Formula & Symmetry & Case & Functional & Calculated band gap [eV] \\
\hline
Mo2NbN3 & P-6 & on the lattice of Ta2NbN3 & PBEsol+SOC & 0.00 \\